formula	symmetry	system	method	result
Ru2B3	P63/mmc	-	r2SCAN-L	density of electronic states g(E) within roughly 0.2 eV on either side of the Fermi level 0.209 states/eV per atom
WTaSSe3	P-3m1	-	HSE06+D3(BJ)	calculated electronic band gap 0.00 eV
In2AgAu2Pd	R3m	-	r2SCAN	mean atomic volume 21.3 A^3/atom
Rh2O3(II)-type Fe2O3	Pbcn	(100) plane strained biaxially by -1.5%	PBEsol+DMFT	long-time d-shell moment in the paramagnet (maximum over sites) 4.712 Bohr magnetons; max. instantaneous d moment 4.738 Bohr magnetons
NbTaNa2O6	Imm2	-	PBEsol	formation energy from the elements -2.65 eV/atom
PbGe3SSe3	Cm	-2.25% uniaxial deformation along [010], cell otherwise fixed	MACE-MPA-0 (machine-learned potential)	strain energy per atom 3.030 meV/atom; tension-positive uniaxial stress -1.774 GPa
A15 Cr3Si	-	(001) plane strained biaxially by +2%	PBEsol	density of electronic states g(E) within roughly 0.2 eV on either side of the Fermi level 0.716 states/eV per atom; strain energy per atom 14.29 meV/atom; average in-plane normal stress (+ tensile, − compressive) 10.55 GPa
Sn3STe2	Cm	-	PET-OMat-S (machine-learned potential)	bulk elastic modulus 29 GPa